MgRhIrSi (#216) was studied in r2SCAN, where its colour CIELAB (L*) equals 73, its colour CIELAB (a*) equals 1, its colour CIELAB (b*) equals -2 and its colour CIELAB (C*) equals 2.

Mn3Co4Sb (#139) was studied in r2SCAN, where its colour CIELAB (L*) equals 76, its colour CIELAB (a*) equals -5, its colour CIELAB (b*) equals -5 and its colour CIELAB (C*) equals 8.